At the rVV10 level, a two-dimensional crystal of ordered Zr0.75Ti0.25Te2 [R-3m] (layer count 3) (remark: doubtful) shows a density of states within about 0.2 eV of the Fermi level of 0.300 states/eV per atom.